First-principles data

## trigonal Cd3Zn3Se5Te (#156)
DFT (r2SCAN) results
electron effective mass: 0.11 m_e

## trigonal Mn2Ru3Zn (#164)
PET-OMat-S (machine-learned potential) results
remark: without LO-TO splitting
highest optical phonon frequency at Γ: 249 1/cm

## triclinic MgCdCoAs2O8 (#1)
r2SCANh results
maximum local spin moment: 2.731 μB

## cubic CoNiAs (#216)
OFR2 results
density of electronic states g(E) within roughly 0.2 eV on either side of the Fermi level: 0.777 states/eV per atom
⟨vF⟩: 3.068 10⁵ m/s
E − E(P-62m): -24.70 meV/atom

## trigonal Ge3Sn8C (#156)
v2-sregTM results
calculated energy band gap: 0.00 eV

## Ca2Li2STeF2 (P4mm)
rev-vdW-DF2 results
E_f: -2.47 eV/atom

## rhombohedral Bi2S2Se (#160)
HSE06+D3(BJ) results
calculated Eg (direct): 0.894 eV
mh* (harmonic average over directions): 0.270 m_e

## orthorhombic SrMgO2 (#63)
hybrid DFT (HSE06) results
calculated energy band gap: 5.19 eV

## Ba3FeTa2O9 (P-3m1), -1.5% biaxial strain in the (0001) plane
DFT (r2SCAN) results
cell parameter a: 5.688 Å
c lattice constant: 7.184 Å
D_calc: 8.033 g cm⁻³
average nearest-neighbour interatomic distance: 2.153 Å
shortest Ta–neighbor distance in the first coordination shell: 1.933 Å
maximum first-shell bond length around tantalum: 2.066 Å

## Ti2NbMo5 (P42/mmc)
PET-OMAD-S (machine-learned potential) results
E_f: -0.09 eV/atom

## trigonal Bi2S3 (bismuth sulfide) (#159), -1.6% biaxial strain parallel to (0001)
hybrid DFT (HSE06) results
cell parameter a: 9.162 Å
c lattice constant: 7.150 Å
D_calc: 6.571 g cm⁻³
average nearest-neighbour interatomic distance: 2.552 Å
shortest S–neighbor distance in the first coordination shell: 2.526 Å
maximum first-shell bond length around sulfur: 2.876 Å
lab value: unstrained Bi2S3 (Pnma): density = 6.82 g/cm³

## trigonal La6Co2Pd (#162)
DFT (r2SCAN) results
stiffness matrix element C33: 28.56 GPa
stiffness matrix element C44: 3.16 GPa
Poisson's ratio νH in the Hill approximation: 0.364
longitudinal sound speed in the polycrystalline material: 2.232 km s⁻¹
polycrystalline transverse sound velocity: 1.032 km s⁻¹
ΘD (elastic): 107.9 K

## hexagonal LuIrAl (#189), -3.6% biaxial strain parallel to (0001)
hybrid DFT (HSE06) results
calculated energy band gap: 0.00 eV

## 21R-silicon carbide, shear strain of +4.5% between the [1-100] and [11-20] directions
GFN1-xTB (tight binding) results
electron effective mass: 0.57 m_e
lab value: unstrained SiC (alpha, wurtzite, P63mc): electron mass = 0.6 m_e (300 K)

## monoclinic C8H2F4O4 (#12)
vdW-DF2 results
calculated Eg (direct): 4.037 eV

## rhombohedral CsReCl6 (#166)
DFT-PBEsol results
net magnetic moment μ: 0.25 μB/atom